Computed values

When orthorhombic RbSbH6 (space group Pmmm) (external pressure of 2.5 GPa) is calculated with r2SCAN+D3(BJ), the volume is 13.6 Å³ per atom.
When rhombohedral LaYSbBi (space group R3m) is calculated with r2SCAN, the volume is 33.4 Å³ per atom.
When tetragonal BaCaSb (space group P4/nmm) is calculated with PET-MAD-S 1.6 (machine-learned potential), the volume is 37.1 Å³ per atom.
When trigonal Pb2Zn2Se3Te (space group P3m1) is calculated with PBEsol, the volume is 30.0 Å³ per atom.
When tetragonal Pd3PtCu4 (space group P4/mmm) (ordered P4/mmm structure with 33% unlike-atom pairs) is calculated with PBEsol, the volume is 13.0 Å³ per atom.
When Gd3MgCd12 (space group P-6m2) is calculated with PBEsol, the volume is 22.5 Å³ per atom.
We ran PET-MAD-S 1.6 (machine-learned potential) on cubic TiRuRhAl (space group F-43m) (+2.4% isotropic strain within the (110) plane) and found that its volume is 14.4 Å³ per atom.
We ran PBEsol on orthorhombic HfTi3Si4 (space group Pmmm) and found that its volume is 14.9 Å³ per atom.